According to HSE06@PBE, the (11-20) surface plane of hexagonal zinc sulfide (film 7.7 angstroms in thickness) has a CBM depth below vacuum of 3.29 eV. Experiment gives ZnS (phase not stated) an electron affinity of 3.9 eV (300 K). At the LDA level, a 2D sheet of orthorhombic tin monoxide (SnO) (space group Pmn21) (1-layer) shows a CBM depth below vacuum of 3.19 eV. Experiment gives SnO (P4/nmm) an electron affinity of 3.8 eV (printed film about 4 nm thick, UPS). At the PBEsol+D3(BJ) level, the (11-20) surface of BaHgO2 (space group R-3m) (6.3 Å film) shows a CBM depth below vacuum of 1.41 eV. According to PBE+D3, the (010) surface of SnSiO4 (space group Cmmm) (6.4 Å film) has a CBM depth below vacuum of 6.24 eV. According to HSE06@PBE, the (11-20) surface plane of trigonal ordered CdS0.5Se0.5 (space group P3m1) (film 4.3 angstroms in thickness) has a CBM depth below vacuum of 3.60 eV. At the PBE level, a 2D sheet of Mo3SeS2Te3 (remark: doubtful) shows a CBM depth below vacuum of 4.03 eV. At the PBEsol level, the (11-20) surface plane of trigonal Al2SrSi2 (space group P-3m1) (film 4.2 angstroms in thickness) shows a CBM depth below vacuum of 3.42 eV. At the PBE level, a sheet of GeCrTe3 shows a CBM depth below vacuum of 4.58 eV. At the PBEsol level, the (001) surface plane of orthorhombic bismuth phosphate (BiPO4) (space group Cmcm) (film 3.6 angstroms in thickness) shows a CBM depth below vacuum of 4.00 eV. At the PBE level, the (10-10) surface plane of 2H-aluminum nitride (film 8.1 angstroms in thickness) shows a CBM depth below vacuum of 3.10 eV. When AlN (wurtzite, P63mc) is measured, the electron affinity is 1.9 eV (298 K). According to HSE06@PBE, the (010) surface plane of monoclinic AlGa4PAs4 (space group Cm) (film 7.9 angstroms in thickness) has a CBM depth below vacuum of 3.81 eV. According to HSE06, the (11-20) surface plane of PbSb2O6-type calcium metaantimonate (space group P-31m) (film 10.6 angstroms in thickness) has a CBM depth below vacuum of 4.78 eV. According to PBE, the (100) surface plane of tetragonal CdBaSbF (space group P4/nmm) (film 4.6 angstroms in thickness) has a CBM depth below vacuum of 3.02 eV. According to BLYP, the (0001) surface of ScAl2N3 (space group P-3m1) (12.7 Å film) has a CBM depth below vacuum of 0.34 eV. According to HSE03, the (11-20) surface plane of trigonal AlGaScN3 (space group P3m1) (film 6.4 angstroms in thickness) has a CBM depth below vacuum of 2.36 eV. At the PBE level, a 2D sheet of GaInSSe shows a CBM depth below vacuum of 4.34 eV.